When I4/m Nb21S8(110) on Cmcm V2B3(111) is calculated with r2SCAN+rVV10, the work of interfacial separation is 4.30 J m-2, the smallest cross-interface atomic separation is 2.18 Å and the ΔΦ (Nb₂₁S₈ relative to V₂B₃) is -1.27 eV.

When P63mc CuI(11-20) on Fm-3m LuN(100) is calculated with r2SCAN+rVV10, the work of interfacial separation is 0.60 J m-2, the smallest cross-interface atomic separation is 1.90 Å and the interfacial dipole is 1.06 eV.